Computed values

Sc4Pd3PtSb4 in P-43m
functional: HSE06
remark: doubtful: it includes the strain energy of another functional's geometry
ΔE_mix vs. F-43m ScPdSb and F-43m ScPtSb: 1.672 meV per atom